Computed values

| crystal | symmetry | system | theory | remark | result |
|---|---|---|---|---|---|
| orthorhombic TiNi₂Zn | Pmmm | - | optB88-vdW | without LO-TO splitting | highest zone-center phonon 298 cm⁻¹ |
| trigonal InScAl₂N₄ | P3m1 | 6 GPa | PBE | - | lattice constant a 3.293 Å; lattice constant c 10.62 Å; density 4.493 g/cm³; mean distance to the nearest neighbour 1.952 Å; shortest distance from In to its first shell of neighbours 2.080 Å; longest distance from In to its first shell of neighbours 2.166 Å |